DFT results

## Si vacancy near the SiO2/Si(001) interface (model 3), depth 3.3 Å in Si (interface 2), site coordinated by 4 Si
DFT (r2SCAN) results
remark: one site in one model; the defect moves or rebonds away from this site; a nearby site is lower; a lower state of another sort isn't counted; the same calculation in HSE06 missed its lab check
+1/-2 CTL with respect to the VBM of Si: 0.38 eV